DFT results

r2SCAN meta-GGA run on C4LaN8RbSi (space group I-4) (remark: signs depend on the cell's orientation) finished: second-order nonlinear coefficient d14 = 0.73 pm/V, second-order nonlinear coefficient d31 = 0.21 pm/V